[r²SCAN] rhombohedral Nb7Ir6 in R-3m, (10-11) surface, 8.9 Å thick film: density of states N(E) averaged over approximately EF ± 0.2 eV = 0.967 states/eV per atom